VCr2Mn3 (space group P4/mmm) by r²SCAN+rVV10 -> cell volume per atom 11.1 Å³ per atom